Calculated properties

| crystal | system | functional | remark | initial-state Zn 1s binding energy relative to the average for zinc in the defect-free film [eV] | ΔE_B(Zn 1s, initial state) with respect to the same site in the defect-free cell [eV] |
|---|---|---|---|---|---|
| amorphous multicomponent oxide with In, Ga and Zn cations in a mole ratio of 4:1:1 | Zn atom (bonded to 4 O; to 5 O without the defect; 3.53 Å from the defect) at interstitial H (charge -1; as a hydroxyl; nearest metals Ga at 2.5 Å, In at 2.6 Å, In at 2.7 Å, Ga at 2.8 Å and In at 3.1 Å) | DFT-r2SCAN | not checked against measurements; a learned potential made the glass; metals trap two of the electrons, and in HSE06 such forms are almost never as stable as charge +1; includes a lasting rearrangement of the glass; without the cell's charged background, about 0.2 eV higher per unit of positive charge; with the core hole its sign may differ | -0.21 | -0.28 |
| amorphous In-Ga-Zn oxide (In:Ga:Zn = 2:1:1) | Zn atom (bonded to 4 O; 3.27 Å from the defect) at interstitial H (charge -1; as a hydroxyl; nearest metals Ga at 2.4 Å, In at 2.7 Å, In at 2.9 Å, Zn at 2.9 Å and In at 3.1 Å) | DFT-r2SCAN | not checked against measurements; a learned potential made the glass; the structure isn't a minimum in HSE06; it may ionize in a larger cell; metals trap two of the electrons, and in HSE06 such forms are almost never as stable as charge +1; includes a lasting rearrangement of the glass; without the cell's charged background, about 0.2 eV higher per unit of positive charge; with the core hole its sign may differ | -0.01 | -0.10 |
| amorphous indium zinc oxide with an atomic In:Zn ratio of 1:1 | Zn atom (bonded to 4 O; 3.34 Å from the defect) at interstitial H (charge -1; as H on metal; nearest metals Zn at 1.7 Å, In at 1.8 Å, Zn at 2.5 Å, In at 2.8 Å and Zn at 3.3 Å) | DFT-r2SCAN | not checked against measurements; a learned potential made the glass; usually not the lowest form at this charge; without the cell's charged background, about 0.2 eV higher per unit of positive charge; with the core hole its sign may differ | -0.17 | -0.11 |
| amorphous InGaZnO4 | Zn atom (bonded to 4 O; 2.10 Å from the defect) at an O vacancy holding one H (charge +1; as H on metal; the missing O was bonded to 1 In, 1 Ga and 1 Zn; nearest metals Ga at 1.8 Å, Zn at 2.1 Å, In at 2.4 Å, Zn at 3.0 Å and Ga at 3.5 Å) | DFT-r2SCAN | not checked against measurements; a learned potential made the glass; includes a lasting rearrangement of the glass; without the cell's charged background, about 0.2 eV higher per unit of positive charge; with the core hole its sign may differ | 0.10 | 0.30 |
| amorphous multicomponent oxide with In, Ga and Zn cations in a mole ratio of 2:2:1 | Zn atom (bonded to 4 O; 3.29 Å from the defect) at interstitial H (charge -1; as H on metal; nearest metals Ga at 1.6 Å, In at 2.5 Å, Zn at 3.3 Å, Zn at 3.3 Å and In at 3.3 Å) | DFT-r2SCAN | not checked against measurements; a learned potential made the glass; usually not the lowest form at this charge; without the cell's charged background, about 0.2 eV higher per unit of positive charge; with the core hole its sign may differ | -0.30 | 0.09 |
| amorphous multicomponent oxide with In, Ga and Zn cations in a mole ratio of 1:3:6 | Zn atom (bonded to 4 O; 3.69 Å from the defect) at an O vacancy (charge +2; the missing O was bonded to 1 In, 2 Ga and 1 Zn; nearest metals Zn at 2.3 Å, In at 2.6 Å, Ga at 2.8 Å, Ga at 2.9 Å and Ga at 3.1 Å) | DFT-r2SCAN | not checked against measurements; a learned potential made the glass; without the cell's charged background, about 0.2 eV higher per unit of positive charge; with the core hole its sign may differ | 0.17 | -0.30 |
| amorphous multicomponent oxide with In, Ga and Zn cations in a mole ratio of 4:2:3 | Zn atom (bonded to 4 O; 2.54 Å from the defect) at interstitial H (charge -1; as a hydroxyl; nearest metals Zn at 2.3 Å, Zn at 2.3 Å, Zn at 2.5 Å, In at 2.7 Å and In at 3.1 Å) | DFT-r2SCAN | not checked against measurements; a learned potential made the glass; it may ionize in a larger cell; metals trap two of the electrons, and in HSE06 such forms are almost never as stable as charge +1; without the cell's charged background, about 0.2 eV higher per unit of positive charge; with the core hole its sign may differ | 0.01 | -0.27 |
| amorphous multicomponent oxide with In, Ga and Zn cations in a mole ratio of 10:1:1 | Zn atom (bonded to 4 O; 3.91 Å from the defect) at an O vacancy (charge 0; the missing O was bonded to 3 In; nearest metals In at 1.5 Å, In at 1.9 Å, In at 2.6 Å, In at 3.0 Å and In at 3.5 Å) | DFT-r2SCAN | not checked against measurements; a learned potential made the glass; with the core hole its sign may differ | 0.29 | 0.07 |
| amorphous In-Zn oxide (In:Zn = 1:3) | Zn atom (bonded to 4 O; 3.33 Å from the defect) at interstitial H (charge -1; as a hydroxyl; nearest metals Zn at 2.6 Å, In at 2.7 Å, In at 2.8 Å, Zn at 2.9 Å and Zn at 2.9 Å) | DFT-r2SCAN | not checked against measurements; a learned potential made the glass; it may ionize in a larger cell; metals trap two of the electrons, and in HSE06 such forms are almost never as stable as charge +1; without the cell's charged background, about 0.2 eV higher per unit of positive charge; with the core hole its sign may differ | -0.24 | -0.29 |
| amorphous multicomponent oxide with In, Ga and Zn cations in a mole ratio of 1:1:2 | Zn atom (bonded to 4 O; 2.37 Å from the defect) at interstitial H (charge +1; as a hydroxyl; nearest metals Zn at 2.2 Å, Zn at 2.4 Å, Zn at 2.5 Å, Ga at 2.5 Å and In at 2.7 Å) | DFT-r2SCAN | not checked against measurements; a learned potential made the glass; without the cell's charged background, about 0.2 eV higher per unit of positive charge; with the core hole its sign may differ | 0.13 | 0.19 |
| amorphous multicomponent oxide with In, Ga and Zn cations in a mole ratio of 5:1:6 | Zn atom (bonded to 4 O and 1 H; to 4 O without the defect; 2.21 Å from the defect) at interstitial H (charge -1; as H on metal; nearest metals In at 1.8 Å, Zn at 2.2 Å, Zn at 2.5 Å, Zn at 3.2 Å and In at 3.3 Å) | DFT-r2SCAN | not checked against measurements; a learned potential made the glass; usually not the lowest form at this charge; without the cell's charged background, about 0.2 eV higher per unit of positive charge; with the core hole its sign may differ | -0.04 | 0.04 |
| amorphous gallium zinc oxide with an atomic Ga:Zn ratio of 1:2 | Zn atom (bonded to 4 O; 2.83 Å from the defect) at interstitial H (charge +1; as a hydroxyl; nearest metals Ga at 2.4 Å, Zn at 2.5 Å, Zn at 2.5 Å, Zn at 2.6 Å and Zn at 2.8 Å) | DFT-r2SCAN | not checked against measurements; a learned potential made the glass; includes a lasting rearrangement of the glass; without the cell's charged background, about 0.2 eV higher per unit of positive charge; with the core hole its sign may differ | 0.24 | 0.19 |